RuO2 (P42/mnm), cleavage on the (101) plane, rutile-type structure, cut between atomic planes 0.99 Å apart, with O outermost on both sides by DFT (r2SCAN) (remark: not checked against measurements; alternating moments, which are left out, would lower it) => unrelaxed work of separation (both surfaces combined) 3.87 J m⁻², maximum traction under rigid separation 38.3 GPa, crack opening at the maximum of the traction–separation curve 0.37 Å, rigid decohesion energy per bond crossing the cleavage plane 1.47 eV
scandium(III) nitride (Fm-3m, No. 225), brittle cleavage parallel to the (211) crystallographic plane, scandium and nitrogen in the top layer of each fracture surface, split between planes spaced 0.92 Å apart by r2SCAN+rVV10 on r2SCAN geometries (remark: not checked against measurements) => unrelaxed work of separation (both surfaces combined) 9.77 J m⁻², σ_max of the rigid traction–separation curve (estimated at the r²SCAN peak position) 55.2 GPa
trisilicon tetranitride (P6_3/m, No. 176), brittle cleavage parallel to the (11-21) crystallographic plane, β-Si3N4-type, interplanar spacing at the cut 0.52 Å, Si termination top and bottom by PBEsol on rescaled r2SCAN geometries (remark: not checked against measurements) => unrelaxed work of separation (both surfaces combined) 8.23 J m⁻², σ_max of the rigid traction–separation curve (estimated at the r²SCAN peak position) 64.4 GPa
Bi (R-3m), cleavage on the (11-20) plane, A7 structure, cut between atomic planes 2.27 Å apart by PBEsol on rescaled r2SCAN geometries (remark: not checked against measurements) => unrelaxed work of separation (both surfaces combined) 1.276 J m⁻², σ_max of the rigid traction–separation curve (estimated at the r²SCAN peak position) 8.06 GPa
titanium disilicide (Fddd, No. 70), brittle cleavage parallel to the (111) crystallographic plane, C54 cell with b < a < c, bulk interplanar distance d = 0.93 Å at the cut, Si top layer on both cleavage surfaces by r2SCAN+rVV10 on r2SCAN geometries (remark: not checked against measurements; r2SCAN probably overstates the clean faces' magnetism) => unrelaxed work of separation (both surfaces combined) 4.86 J m⁻², σ_max of the rigid traction–separation curve (estimated at the r²SCAN peak position) 30.0 GPa
zirconium disilicide (Cmcm, No. 63), brittle cleavage parallel to the (010) crystallographic plane, C49 structure with c < a < b, both fracture faces Si-terminated, cut through a 1.53 Å interlayer gap by RPBE on rescaled r2SCAN geometries (remark: not checked against measurements) => unrelaxed work of separation (both surfaces combined) 3.38 J m⁻², σ_max of the rigid traction–separation curve (estimated at the r²SCAN peak position) 26.5 GPa
cerium(IV) oxide (Fm-3m, No. 225), brittle cleavage parallel to the (311) crystallographic plane, cubic fluorite phase, cleavage between two adjacent O planes spaced 0.82 Å apart by PBEsol on rescaled r2SCAN geometries (remark: not checked against measurements) => unrelaxed work of separation (both surfaces combined) 5.35 J m⁻², σ_max of the rigid traction–separation curve (estimated at the r²SCAN peak position) 31.4 GPa
gallia (C2/m, No. 12), brittle cleavage parallel to the (-201) crystallographic plane, β-gallia structure, a > c > b, β = 104°, cleavage between two adjacent gallium planes separated by 1.07 Å by r2SCAN+rVV10 on r2SCAN geometries (remark: not checked against measurements) => unrelaxed work of separation (both surfaces combined) 5.47 J m⁻², σ_max of the rigid traction–separation curve (estimated at the r²SCAN peak position) 37.1 GPa
SrTiO3 (Pm-3m), cleavage on the (110) plane, cubic perovskite structure, a cut that shares one atomic plane's atoms between the two sides, with O outermost on both sides by r2SCAN+rVV10 on r2SCAN geometries (remark: not checked against measurements; in r2SCAN the structure is unstable, or nearly so, even before it's strained; this cut was chosen for its relaxed work, and a flat one may break fewer bonds) => unrelaxed work of separation (both surfaces combined) 5.21 J m⁻², σ_max of the rigid traction–separation curve (estimated at the r²SCAN peak position) 33.3 GPa
tantalum(III) nitride (P-62m, No. 189), brittle cleavage parallel to the (0001) crystallographic plane, ε-phase structure, cut dividing one atomic plane's atoms between the two faces, terminations N versus mixed Ta/N by DFT (r2SCAN) (remark: not checked against measurements; r2SCAN probably overstates the clean faces' magnetism; this cut was chosen for its relaxed work, and a flat one may break fewer bonds) => unrelaxed work of separation (both surfaces combined) 8.28 J m⁻², maximum traction under rigid separation 64.7 GPa, crack opening at the maximum of the traction–separation curve 0.53 Å, rigid decohesion energy per bond crossing the cleavage plane 1.73 eV